First-principles data

[PBEsol on r²SCAN+rVV10 geometries] freestanding HfO₂ membrane with (001) faces and 6 cation layers, derived from the polar oIII polymorph (Pca2_1), polarization along c, 1×2 surface cell, positive and negative polar surfaces bearing 2 OH⁻ and 2 H⁺ respectively, Ba-doped (1 on Hf sites, with 1 O vacancy, per 52 Å² cell), dopants in the surface cation layer on the positive side (remark: the same calculation in r2SCAN+rVV10 missed its lab check; the doped film is only metastable with the dopants in the middle; includes a lasting rearrangement of the host with the dopants in the middle): segregation energy from the film's middle (negative if favorable) = -2.219 eV per Ba